Simulation summary

tetragonal LaMo2Ga2C (space group P4/mmm) (keeping the LaMo2Si2C lattice) was studied in PBEsol, where its calculated bandgap equals 0.00 eV. monoclinic Sc2GaN3 (space group C2/m) was studied in evGW@r2SCAN, where its calculated bandgap equals 1.84 eV. rock-salt yttrium arsenide (space group Fm-3m) was studied in LDA, where its calculated bandgap equals 0.00 eV. Within GLLB-SC, tetragonal GeSiS4 (space group I-4) is found to have a calculated bandgap of 4.13 eV.